compound & functional & remark & result \\
\hline
a-HfLuSrOx (Hf:Lu:Sr = 85:9:6) & r2SCAN+rVV10 & a learned potential made the glass & density 9.091 g/cm³; Young's modulus 138 GPa; mean coordination of the cations 6.36; mean bond length 2.150 Å; formation energy -3.73 eV/atom \\
a-Ag–Te–Se (5 at.% Ag, 40 at.% Te and 55 at.% Se) & r2SCAN+rVV10 & a learned potential made the glass & density 5.318 g/cm³; Young's modulus 19.6 GPa; mean coordination 2.47; mean bond length 2.630 Å; formation energy 0.0893 eV/atom \\